First-principles data

Compound, Symmetry, Functional, Remark, Result
TaTlS3, "Pnma, No. 62", r2SCAN, -, max. phonon frequency 443 cm-1; highest zone-centre LO frequency 442 cm-1; mean phonon frequency 176 cm-1; θD (from mean phonon frequency) 338 K; largest phonon band gap 51 cm-1; phonon zero-point energy EZP 32.7 meV per atom
sibirskite (CaBO3H), -, r2SCAN, -, max. phonon frequency 2936 cm-1; mean phonon frequency 709 cm-1; θD (from mean phonon frequency) 1360 K; largest phonon band gap 1259 cm-1; phonon zero-point energy EZP 131.8 meV per atom; specific heat at constant volume at 298 K 0.846 J/g·K
Sr2PtScO6, C2/m, r2SCAN, "has imaginary modes; may be too low, without LO-TO splitting", max. phonon frequency 782 cm-1
YO(NO3), Pcca, r2SCAN+rVV10, -, max. phonon frequency 1665 cm-1; highest zone-centre LO frequency 1665 cm-1; mean phonon frequency 506 cm-1; θD (from mean phonon frequency) 971 K; largest phonon band gap 307 cm-1; phonon zero-point energy EZP 94.2 meV per atom
Ca6TeSe5, "C2/m, No. 12", r2SCAN+rVV10, -, max. phonon frequency 264 cm-1; highest zone-centre LO frequency 264 cm-1; mean phonon frequency 149 cm-1; θD (from mean phonon frequency) 286 K; largest phonon band gap 0 cm-1; phonon zero-point energy EZP 27.7 meV per atom
SnHgAg2TeS3, "Cm, No. 8", r2SCAN+rVV10, "may be too low, without LO-TO splitting", max. phonon frequency 343 cm-1
rock-salt SrTe, -, r2SCAN+rVV10, -, max. phonon frequency 167 cm-1; highest zone-centre LO frequency 167 cm-1; mean phonon frequency 98 cm-1; θD (from mean phonon frequency) 188 K; largest phonon band gap 0 cm-1; phonon zero-point energy EZP 18.3 meV per atom
ErCoC6N6, "P63/mmc, No. 194", r2SCAN, -, max. phonon frequency 2267 cm-1; mean phonon frequency 592 cm-1; θD (from mean phonon frequency) 1135 K; largest phonon band gap 1604 cm-1; phonon zero-point energy EZP 110.0 meV per atom; specific heat at constant volume at 298 K 0.623 J/g·K
rock-salt CrN, -, r2SCAN, -, max. phonon frequency 690 cm-1; mean phonon frequency 405 cm-1; θD (from mean phonon frequency) 776 K; largest phonon band gap 0 cm-1; phonon zero-point energy EZP 75.3 meV per atom; specific heat at constant volume at 298 K 0.548 J/g·K
SrCo2F6, P-31m, r2SCAN+U, -, max. phonon frequency 477 cm-1; highest zone-centre LO frequency 477 cm-1; mean phonon frequency 245 cm-1; θD (from mean phonon frequency) 469 K; largest phonon band gap 0 cm-1; phonon zero-point energy EZP 45.5 meV per atom
AuSe2O5, C2/c, r2SCAN+rVV10, -, max. phonon frequency 822 cm-1; highest zone-centre LO frequency 822 cm-1; mean phonon frequency 334 cm-1; θD (from mean phonon frequency) 642 K; largest phonon band gap 85 cm-1; phonon zero-point energy EZP 62.2 meV per atom
LuLaO3, "R-3, No. 148", r2SCAN, -, max. phonon frequency 577 cm-1; highest zone-centre LO frequency 575 cm-1; mean phonon frequency 274 cm-1; θD (from mean phonon frequency) 525 K; largest phonon band gap 19 cm-1; phonon zero-point energy EZP 50.9 meV per atom